Computed values

Compound & Space group & Case & Theory & Remark & Result \\
\hline
bismuth phosphide & C2/m & under 0.5 GPa pressure & PBEsol & - & density of states within about 0.2 eV of the Fermi level 0.315 states/eV per atom; mean Fermi velocity 8.256 10⁵ m/s \\
NaSn$_{2}$As$_{2}$ & R$\bar{3}$m & +1.5% [1$\bar{1}$00] uniaxial strain, lateral dimensions fixed & r2SCAN & - & density of states within about 0.2 eV of the Fermi level 0.300 states/eV per atom; energy relative to the unstrained cell 1.380 meV/atom; uniaxial stress, positive in tension 1.117 GPa \\
Ru$_{7}$Al & Fm$\bar{3}$m & - & PBEsol+SOC & doubtful & density of states within about 0.2 eV of the Fermi level 1.159 states/eV per atom \\
LaYTi$_{2}$O$_{6}$ & P4/mmm & in the unit cell of LaYSc$_{2}$O$_{6}$ & vdW-DF-cx & - & density of states within about 0.2 eV of the Fermi level 0.478 states/eV per atom \\
SrMg$_{2}$Pt & Cmcm & - & r2SCAN & doubtful: the k-mesh, or the interpolation on it, may be too coarse & density of states within about 0.2 eV of the Fermi level 0.556 states/eV per atom \\
TbPtSb & F$\bar{4}$3m & - & BEEF-vdW & - & density of states within about 0.2 eV of the Fermi level 2.014 states/eV per atom; mean Fermi velocity 0.430 10⁵ m/s; spin polarisation near the Fermi level -94.34 %; largest spin moment on one atom 5.714 μB \\
LaZn4Ga2 & Cmmm & - & PBEsol+D3(BJ) & - & density of states within about 0.2 eV of the Fermi level 0.332 states/eV per atom \\
Pt3AuZn4 & P4/mmm & - & AM05 & - & density of states within about 0.2 eV of the Fermi level 0.236 states/eV per atom \\
trigonal barium disilicide & - & +1.5% (11$\bar{2}$0) biaxial strain & MS1 & - & density of states within about 0.2 eV of the Fermi level 0.198 states/eV per atom; mean Fermi velocity 5.517 10⁵ m/s; energy relative to the unstrained cell 3.856 meV/atom; mean in-plane stress, positive in tension 1.694 GPa \\
Ru$_{3}$CuAl$_{6}$ & P3m1 & - & r2SCAN & - & density of states within about 0.2 eV of the Fermi level 0.450 states/eV per atom \\
NbNi$_{5}$ & C2/m & - & vdW-DF-cx & - & density of states within about 0.2 eV of the Fermi level 0.839 states/eV per atom \\
LaFeSi & P4/nmm & -3% (100) biaxial strain & r²SCAN+SOC & - & density of states within about 0.2 eV of the Fermi level 0.883 states/eV per atom; energy relative to the unstrained cell 14.29 meV/atom; mean in-plane stress, positive in tension -4.063 GPa \\